At the r²SCAN+rVV10 level, orthorhombic Na$_2$PtTe$_2$ (Cmc2$_1$, no. 36) shows a shear modulus G of 10 GPa and an E-modulus of 28 GPa.

At the r²SCAN level, orthorhombic Sr$_4$PdZn$_3$ (Pmm2, no. 25) shows a shear modulus G of 13 GPa and an E-modulus of 33 GPa.

At the r²SCAN level, Sb2O3 (Fd-3m) shows a shear modulus G of 14 GPa and an E-modulus of 33 GPa.

According to r²SCAN, ZnZr6N3 (P21/m) has a shear modulus G of 83 GPa and an E-modulus of 210 GPa.

At the r²SCAN+D4 level, GaTe (R-3m) shows a shear modulus G of 16 GPa and an E-modulus of 40 GPa.

According to r²SCAN+rVV10, tetragonal MgHgCd$_2$Te$_4$ (I-4, no. 82) has a shear modulus G of 13 GPa and an E-modulus of 36 GPa.

According to r²SCAN+rVV10, orthorhombic K$_2$NaGaP$_2$ (Ibam, no. 72) has a shear modulus G of 18 GPa and an E-modulus of 44 GPa.

At the r²SCAN level, SmPd2Al3 (P6/mmm) shows a shear modulus G of 66 GPa and an E-modulus of 168 GPa.

According to r²SCAN+rVV10, hexagonal CaIn$_3$ (P6$_3$/mmc, no. 194) has a shear modulus G of 9 GPa and an E-modulus of 25 GPa.

At the r²SCAN+rVV10 level, orthorhombic Ca$_2$Pd$_2$Bi (Immm, no. 71) shows a shear modulus G of 25 GPa and an E-modulus of 66 GPa.

At the r²SCAN level, CrB-type ZrAl (Cmcm) shows a shear modulus G of 75 GPa and an E-modulus of 184 GPa.

At the r²SCAN level, monoclinic Th$_8$MgC$_5$ (C2/m, no. 12) shows a shear modulus G of 43 GPa and an E-modulus of 107 GPa.